PBEsol + defect scattering theory predicts that H substituting for Si in an off-center position in Si2 V1 (P6_222) (remark: not checked against measurements; only the initial slope, as a whole at.% may add far less; another form has nearly the same energy) has a residual resistivity in the dilute limit (averaged over directions) of 36.1 μΩ cm per at.%.

DFT-r2SCAN gives P_i in Al1 Ti1 (P4/mmm) (P2 partial pressure of 1 bar, provided no compound precipitates) (remark: not checked against measurements; run without spin, though r2SCAN would give the crystal moments) a log10 of the solubility in P atoms per host atom (100 °C) of -5.5, a log10 of the solubility in P atoms per host atom (400 °C) of -5.5 and a log10 of the solubility in P atoms per host atom (800 °C) of -5.4.

RPBE//rev-vdW-DF2 predicts that C3 Sc2 (I-43d) (remark: not checked against measurements; has imaginary modes) has an energy of formation of -0.25 eV/atom.

PBEsol + Landauer transport gives the D022 Al3Nb(112) / 7 atomic planes of N-terminated rock-salt TiN(111) / D022 Al3Nb(112) junction (bottom-up layer order, 3:10:3 surface meshes in the common cell, largest strain 3.1%, in-plane misorientation of close-packed rows 28° between layers 1 and 2 and 28° between layers 2 and 3, crystal axes of the two leads aligned) (remark: the same calculation in r2SCAN missed its lab check on sharp joins of pure metals; an idealized interface; sensitive to the cell, as the crystal has few channels; a lower structure may exist) a specific resistance of 20.7 fΩ m², a mean electron reflection probability of 69.5 % and a Landauer conductance per area of 0.03350 ×10¹⁵ S/m².

r²SCAN+rVV10 gives perovskite-type SrTiO3 co-doped on the Sr sublattice with 1 Bi and 1 Na per 4 formula units (lowest-energy configuration found, zero stress, space group Pm, pseudocubic axes with a ≤ b ≤ c) (remark: not checked against measurements; the cell is polar, so this may be a frozen ferroelectric's response; omits the quantum motion that keeps real SrTiO3 non-polar; includes local shifts around the defects) an ionic polarization from formal charges of 39.9 μC/cm².

transition-state theory on rev-vdW-DF2//r²SCAN+rVV10 predicts that the reaction MoCl5 → MoCl4* + Cl* at a full inhibitor layer of 1-hexyne (bound by BuCCH → C6H9* + ½ H2; 5.9 per nm²) on bare Mo(110) (1.54 nm² cell, gas at 10 Pa) (remark: not checked against measurements; a structure isn't fully relaxed; from a constrained structure, not a true saddle; the adsorbed precursor is ionized, so this holds only at about one per cell; the top may be a constrained point on the way into the layer; with estimated vibrations) has a Arrhenius activation energy of the reaction from the adsorbed state (400 °C) of 3.75 eV and a log10 of the rate constant of the reaction from the adsorbed state in s⁻¹ (400 °C) of -16.1.

RPBE//rev-vdW-DF2 gives SiF2I2 on Si-terminated hexagonal MoSi2(10-11) (remark: the same calculation in rev-vdW-DF2 missed its lab check) an adsorption energy (negative if bound) of 0.24 eV and a formation energy (against HF(g), SiH4(g), HI(g) and H2(g)) of -3.13 eV.

DFT-r2SCAN gives La replacing Si in the W(110) / a-SiO2 / W(110) stack with 1.8 O atoms per nm² in excess (3.0 Å from the outermost electrode plane at interface 1, site bonded to 4 O, 8.8×10¹³ cm⁻²) (remark: one site in one model; the defect moves or rebonds away from this site; includes another atom's leaving its site) a number of Bader electrons that the electrode gains from the defect of -0.41, a length of the La atom's shortest bond, to O of 2.2 Å and a Bader charge of the La atom of 2.14 e.

LAK on r²SCAN geometries predicts that a Zn atom (bonded to 4 O; 3.99 Å from the defect) at interstitial H (charge -1; as H on metal; nearest metals Zn at 1.6 Å, Zn at 1.9 Å, Zn at 2.6 Å, Zn at 2.8 Å and Zn at 2.9 Å) in amorphous mixed oxide of indium, gallium and zinc in the atomic proportions 1:1:4 (remark: such values missed their lab check; a learned potential made the glass; usually not the lowest form at this charge; includes a lasting rearrangement of the glass) has a quadrupole coupling C_Q of ⁶⁷Zn of -19.8 MHz.

DD-RSH-CAM gives Ru_C in zinc-blende SiC a highest stable charge of 2 e and a lowest stable charge of 0.00 e.

r²SCAN-D4//ωB97X-D3(BJ) predicts that the gas-phase dissociative ionization e⁻ + InMe2(NHtBu) → InMe(NHtBu)⁺ + CH3 + 2 e⁻ (remark: not checked against measurements) has a thermochemical threshold energy at 0 K of 8.34 eV.

r²SCAN+rVV10 gives the reaction [C5H7O2]* + Ru(tmm)(CO)3 → [C5H7O2]Ru(tmm)(CO)2* + CO (Ru(tmm)(CO)3 = tricarbonyl(trimethylenemethane)ruthenium) at a full inhibitor layer of acetylacetone (enol) (bound by Hacac → C5H7O2* + ½ H2; 2.7 per nm²) on bare Co(0001) (1.47 nm² cell) (remark: not checked against measurements) a reaction energy (from the separated reactants to the adsorbed products) of 1.27 eV.